Simulation summary

r²SCAN+rVV10 predicts that GeH4/H(1 ML, fcc)/Ru(0001) (coverage 0.99 per nm², intact) has a min. nonbonded d(Ge···Ru), Ge in adsorbate, Ru in surface of 4.32 angstrom and a largest-magnitude change in Ge-H bond length on adsorption (signed) of 0.003 angstrom.